Crystal & Space group & System & Theory & Remark & Result \\
\hline
SrV$_{3}$O$_{7}$ & Pmmn, No. 59 & Fe atom occupying a vanadium lattice site (Fe$_{\mathrm{V}}$) (10-fold site), 1/12 substitution & r²SCAN+rVV10 & - & substitutional energy 3.99 eV \\
ordered In$_{0.75}$Ga$_{0.25}$Se & P$\bar{6}$m2, No. 187 & Sb atom occupying a Se lattice site (SbSe) (site 1 of 4), 1/24 substitution & r²SCAN+D4 & doubtful & total spin moment m$_{s}$ of the cell 0.125 μB; largest local magnetic moment (spin contribution) 0.034 μB \\
NbVP & P31m & Mo substituting for V, 1 in 9 & DFT-r2SCAN & - & substitutional energy 0.57 eV \\
Fe2Pt9Au & P4/mmm & Ni substituting for Pt (site 3 of 4), 1 in 36 & DFT-PBEsol & - & electronic DOS in a window of about ±0.4 eV centered on the Fermi energy 0.938 states/eV per atom; spin polarization near E$_{F}$ -23.38 %; total spin moment m$_{s}$ of the cell 35.63 μB; largest local magnetic moment (spin contribution) 3.257 μB \\
LiRuF$_{6}$ & P312, No. 149 & neutral interstitial H (H$_{\mathrm{i}}$), 24-atom supercell & MS-B86bl & doubtful & calculated largest E$_{g}$ near the Fermi energy 1.518 eV \\
BaNiSb & P213 & (001) surface, 13.6 Å film & DFT-PBEsol & - & electronic DOS in a window of about ±0.2 eV centered on the Fermi energy 0.608 states/eV per atom \\
Zr$_{5}$Ga$_{3}$(101) & I4/mcm, No. 140 & film thickness 9.5 Å & DFT-PBEsol & - & work function Φ 3.76 eV \\
MgLa$_{2}$ & I4/mmm, No. 139 & Sr atom occupying a La lattice site (SrLa), 1/18 substitution & DFT-PBEsol & - & electronic DOS in a window of about ±0.4 eV centered on the Fermi energy 1.207 states/eV per atom \\